Simulation summary

crystal, space group, system, functional, remark, result
Te, C2/m, -, DFT-PBE, "doubtful: the k-mesh, or the interpolation on it, may be too coarse", density of states within about 0.2 eV of the Fermi energy 0.295 states/eV per atom; ⟨v_F⟩ 6.325 10⁵ m/s
orthorhombic HfRu2IrO8, "Pmmm, #47", +4.5% biaxial strain in the (100) plane, MACE-MPA-0 (machine-learned potential), -, atomic volume 12.1 Å^3/atom